Simulation summary

When La2Ge2Se [R-3m] (+0.75% shear strain between [0001] and [11-20]) is calculated with DFT-r2SCAN (remark: without LO-TO splitting), the top zone-centre optical mode is 168 1/cm.
We ran DFT-PBEsol on triclinic MgIn2SeS3 [P1] ([100] axis strained uniaxially by +1.2%) and found that its V/N is 26 A^3/atom.
We ran PET-MAD-S 1.6 (machine-learned potential) on cubic potassium cadmium zinc fluoride K2CdZnF6 [Fm-3m] and found that its longitudinal wave speed cL in a polycrystal is 5.202 km/s, its polycrystalline transverse sound velocity is 2.629 km/s and its Debye temperature derived from elastic moduli is 356.7 K.
We ran DFT-PBEsol on monoclinic SrCa5As3At3 [Cm] (at p = 6 GPa) (remark: without LO-TO splitting) and found that its top zone-centre optical mode is 251 1/cm.
When orthorhombic strontium orthostannate (Sr2SnO4) [Pbam] is calculated with rigid-ion Morse (force field), the V/N is 15 A^3/atom.
When orthorhombic indium aluminum arsenide InAl3As4 [Amm2] is calculated with DFT-HSE06, the calculated minimum direct band gap is 1.962 eV.
When trigonal magnesium zinc telluride Mg5ZnTe6 [P-31m] (under uniaxial strain of +2% in the [0001] direction, other dimensions fixed) is calculated with PET-MAD-S 1.6 (machine-learned potential), the lowest optical phonon frequency at Γ (imaginary shown as negative) is 31.27 1/cm.
When tetragonal intermetallic SrZrAg2 [P4/mmm] is calculated with PET-OMat-S (machine-learned potential), the lowest optical phonon frequency at Γ (imaginary shown as negative) is 67.87 1/cm.